Calculated properties

Task: estimate the r2SCAN+rVV10 result for a gain peak (mostly the antisymmetric C-H stretch of CH3 bonded to In) in the infrared difference spectrum (after less before, reacting groups only, field normal to the surface, 20 cm-1 line width) of the step Hf-O-H* + InMe3 → Hf-O-InMe2* + CH4 (earlier: HfCl4 binds at O-H and loses Cl as HCl, then H2O replaces the grafted group's Cl with OH, releasing HCl (three times)) on α-cristobalite SiO2(101) with 4.9 single silanols per nm² (1.6 nm² cell) (remark: not checked against measurements; the product may have lower forms).
Answer: increase in infrared intensity per cell (equivalent single line of the same height) 7.7 km/mol